Simulation summary

Au4Ag(0 0 1) surface (space group Immm, orthorhombic) (14.7 Å thick film) was studied in PBE+D3(BJ), where its near-Fermi-level density of states (DOS, window half-width ≈ 0.2 eV) equals 0.283 states/eV per atom. MnCoAl2 (space group P4/mmm, tetragonal) was studied in PBE, where its near-Fermi-level density of states (DOS, window half-width ≈ 0.2 eV) equals 0.426 states/eV per atom, its average vF equals 4.012 10⁵ m/s, its spin polarization around the Fermi energy equals -0.46 % and its largest on-site spin moment equals 2.388 μ_B.